Formula & Symmetry & Case & Theory & Remark & Result \\
\hline
Cd2HgS2Se & I-4m2 & - & r²SCAN & - & a 4.242 Å; lattice parameter c 17.88 Å \\
HfNbTi2C4 & Cm, #8 & (010) surface, 6.3 Å slab & r²SCAN & - & N(E) within ~0.2 eV of E_F 0.447 states/eV per atom \\
CdPtGe & Pnma, #62 & - & PET-OMAD-S (machine-learned potential) & doubtful: it relaxed to a cell whose proportions differ from the given one's by over 8% & ΔE_f -0.3 eV atom⁻¹ \\
K2CN2 & C2/m, #12 & - & r²SCAN & - & ΔE_f -0.6 eV atom⁻¹ \\
Au4Si & C2221, #20 & - & HSE06 & - & calculated band gap E_g 0.0 eV \\
TaNb2W6Al3 & Immm, #71 & - & PBEsol & - & cell volume per atom 16 A^3/atom \\
PdZn8 & I4/mmm & (100) surface, 8.1 Å film & HSE06 & doubtful: it includes the strain energy of another functional's geometry & surface energy per unit area 0.9 J/m^2 \\
BaGd2CoO5 & Immm, #71 & Cu on the Co site, 1 out of 4 & PBEsol & - & N(E) within ~0.4 eV of E_F 0.192 states/eV per atom; spin polarisation near the Fermi level -44.73 %; total spin moment per cell 62.27 μ_B; max. atomic spin moment m_s 6.851 μ_B \\
MgZrPtAg & F-43m, #216 & - & r²SCAN & - & ΔE_f -0.6 eV atom⁻¹ \\
VSnSSe3 & Pm, #6 & two-dimensional crystal, 1 ML & r²SCAN & - & N(E) within ~0.2 eV of E_F 0.342 states/eV per atom; spin polarisation near the Fermi level 57.12 %; max. atomic spin moment m_s 1.295 μ_B \\
Ni2Sn3 & - & (0001) film, about 12 Å thick & PBEsol+DMFT & - & long-time d-shell moment in the paramagnet (maximum over sites) 0.047 μ_B; largest equal-time local magnetic moment of any d shell 0.966 μ_B; ratio of the quasiparticle effective mass to the band mass 1.169 \\
TiCu2Al4 & R3m & Mo substituting for Ti, 1 in 4 & HSE06 & - & N(E) within ~0.4 eV of E_F 0.345 states/eV per atom \\
WPt3Cu2 & P4/mmm, #123 & (101) surface, 8.0 Å slab & r²SCAN & - & surface energy per unit area 2.2 J/m^2 \\
Ti3CrN4 & Pmmm, #47 & W on the Ti site (site 2 of 2), 1 out of 12 & SOGGA & doubtful & total spin moment per cell 9.335 μ_B \\
La2SbO2 & I4/mmm & (101) surface, 3.8 Å film & r²SCAN & doubtful: the cells may differ in a second way, such as a distortion that only some of them made, so their differences needn't come from the stated change & N(E) within ~0.2 eV of E_F 0.437 states/eV per atom \\
CaPtIn5 & P4/mmm, #123 & Fe on the Pt site, 1 out of 4 & PBEsol & - & N(E) within ~0.4 eV of E_F 0.399 states/eV per atom; spin polarisation near the Fermi level -13.24 %; total spin moment per cell 1.373 μ_B; max. atomic spin moment m_s 1.583 μ_B \\